DFT results

Compound & System & Method & Remark & Vertical level above valence band of amorphous InGaZnO4 (charge +1 to +2) [eV] & Relaxation energy after the vertical transition (charge +1 to +2) [eV] & Mass-weighted displacement ΔQ between the charge states (+2/+1) [amu^½ Å] \\
\hline
N on O's site near the interface of amorphous SiO2 on amorphous InGaZnO4 & 2.5 Å into the amorphous InGaZnO4 from interface 1, at a site bonded to 1 Ga + 1 In + 1 Zn & HSE06 & one site in one model; a metastable level; the glass itself may hold the carrier; includes a wider rearrangement of the stack; not converged with the cell's size; this method missed its lab check; includes rebonding & 0.61 & 1.83 & 5.7 \\